formula & symmetry & case & theory & remark & result \\
\hline
Ag$_2$CaSe$_4$Si & I222 & Si-on-Se antisite (SiSe) & HSE06 hybrid DFT & further charges may be stable & (1-/2-) level relative to the valence band maximum 0.19 eV; (1-/2-) level's depth below the conduction band minimum 0.61 eV \\
Li$_4$O$_5$U & I4/m & Ce-for-Li substitution (CeLi) & r2SCAN with HSE06 band edges & further charges may be stable & (2+/1+) level relative to the valence band maximum 2.54 eV; (2+/1+) level's depth below the conduction band minimum 1.50 eV \\